{"compound": "CH3C(CH)CH2* → CH3C(C)CH2* + H* on the Al-terminated RuAl(100) surface", "method": "rev-vdW-DF2", "remark": "this method missed its lab check", "ETS − EIS, with the adsorbed reactant as initial state [eV]": 1.06}
{"compound": "a free-standing (110) film of 8 cation layers cut from cubic (Fm-3m) HfO2", "system": "with 3 H2O taken up on each face per 36 Å² cell", "method": "r2SCAN+rVV10", "remark": "not checked against measurements; the film left that phase as it relaxed, and what it became depends on the search; some molecules are loosely bound and turn easily; sensitive to the arrangement of H", "mean bond length of OH with 3 nearest-neighbour cations at the face of lower vacuum energy [angstrom]": 2.25, "average Bader charge q(OH) at sites with 3 nearest-neighbour cations on the face of lower vacuum level [e]": -0.68, "average bond distance d_avg on the lower-vacuum-level face for H2O coordinated by 1 cation [angstrom]": 2.21, "average Bader charge of H2O bonded to 1 cation on the surface with the lower vacuum level [e]": -0.01}
{"compound": "amorphous In-Ga-Zn oxide (In:Ga:Zn = 2:1:3)", "system": "O atom (bonded to 2 In, 1 Ga and 1 Zn; 3.57 Å from the defect) at an O vacancy holding one H (charge +1; as H on metal; the missing O was bonded to 2 In and 2 Zn; nearest metals In at 1.9 Å, Zn at 1.9 Å, In at 2.4 Å, Zn at 2.4 Å and Zn at 3.7 Å)", "method": "r²SCAN", "remark": "not checked against measurements; a learned potential made the glass; without the cell's charged background, about 0.2 eV higher per unit of positive charge; with the core hole its sign may differ", "initial-state contribution to the O 1s binding energy shift from the average over O atoms in the defect-free film [eV]": -0.09, "initial-state chemical shift of the O 1s XPS binding energy from the same atom's defect-free value [eV]": -0.13}
{"compound": "vinyltrimethylsilane adsorbed on α-cristobalite SiO2(101) with 4.9 single silanols per nm²", "system": "coverage 0.61 per nm², intact", "method": "r2SCAN+rVV10", "minimum nonbonded C(ads)···H(surf) distance [angstrom]": 2.18, "maximum adsorption-induced Si–C bond length change [angstrom]": 0.012}
{"compound": "organosilicate glass (SiCOH) with 25% of its bridges as Si-CH2-Si (Si32C16O48H32 model)", "system": "one CH4 molecule, at one cell's lowest site, centred 2.69 Å from the nearest atom of the undisturbed glass, closest contact H to H 2.36 Å", "method": "r2SCAN on r2SCAN+rVV10 geometries", "remark": "not checked against measurements; the glass is a bond-switching model", "insertion energy (from the gas phase, negative when bound) [eV]": -0.11}
{"compound": "YAl3N4", "space_group": "#8", "system": "gallium replacing yttrium (Ga(Y)), an ordered alloy", "method": "HSE", "lowest stable defect charge state [e]": 0.00}
{"compound": "amorphous InGaZnO_x (In/Ga/Zn molar ratio 4/1/1)", "system": "O atom (bonded to 2 In, 1 Ga and 1 Zn at 1.92 to 2.28 Å), defect-free, quenched sample 2", "method": "r2SCAN with semicore states", "remark": "such values missed their lab check; a learned potential made the glass", "¹⁷O quadrupole coupling constant (C_Q) [MHz]": 2.77}
{"compound": "Si–O bond cleavage in Si(OH)3-OSiF3 (a cluster model of SiO2) by HF2⁻ in aqueous solution", "system": "3 further explicit waters, etchant at 1 mol/L, associative path", "method": "ωB97M-V/SMD//B3LYP-D4", "remark": "this method missed its lab check; the change with temperature is unreliable", "ΔG‡ at 80 °C (maximum rise in G from the reactants or any prior minimum) [kJ/mol]": 39.5, "log10 of the Eyring rate constant per bond (s⁻¹) at 80 °C and 1 M etchant": 7.0}
{"compound": "K6ZnBi5", "space_group": "#59", "system": "r2SCAN structure, axes a < c < b", "method": "r2SCAN + SOC + Boltzmann transport with a constant mean free path", "remark": "the same calculation in r2SCAN missed its lab check; without dispersion, so weakly bound layers or chains may lie too far apart; its Fermi surface is small, so slight doping could change this greatly; the mean Hall coefficient's sign depends on the scattering that is assumed; so anisotropic that a polycrystal's value can lie far from the mean; numerically unsure, as it hardly conducts in one direction", "single-band carrier concentration at 295 K from the absolute value of the mean RH [×10²² cm⁻³]": 0.0105}
{"compound": "pristine Cu2O(111)", "system": "ordered monolayer of the sulfonic acid C10H5F17O3S (R-SO3H → RSO3* + H*, R = 1H,1H,2H,2H-perfluorodecyl, H* on a surface anion), 3.23 molecules per nm², 1 per cell", "method": "BEEF-vdW on rev-vdW-DF2 geometries", "remark": "not checked against measurements; a non-stoichiometric surface may be more stable; includes a rearrangement of the surface", "monolayer formation energy per molecule from the uncoated substrate and the vapor (negative values favorable) [eV]": -2.94}
{"compound": "HF attack on cluster-modeled low-k organosilicate (Si(CH3)(OH)2-OSi(OH)3) in water with Si-O bond rupture", "system": "3 further explicit waters, etchant at 1 mol/L, an alternative to the lowest path found, associative path", "method": "r2SCAN-D4/SMD//B3LYP-D4", "remark": "this method missed its lab check", "ΔG‡ at 25 °C (maximum rise in G from the reactants or any prior minimum) [kJ/mol]": 66.9}
{"compound": "ZrC", "space_group": "#225", "system": "copper diffusion by exchange with a vacancy, on C's site, paired with a vacancy of C, rich limits set by the pure elements or spontaneous vacancies, ignoring other compounds", "method": "PBEsol on r2SCAN geometries", "remark": "the same calculation in r2SCAN missed its lab check; diffusion in real samples may be far faster", "activation energy for diffusion including vacancy formation in the zirconium-rich limit [eV]": 2.82, "activation energy for diffusion including vacancy formation in the carbon-rich limit [eV]": 3.78}